Simulation summary

Ga2Al2SbAs3 (P3m1) by TASK → electron effective mass m* 0.18 m_e
C14H8N2Se3 (Pca21), under 2 GPa pressure by MS0 → directional harmonic mean hole mass ⟨1/mh*⟩⁻¹ 4.225 m_e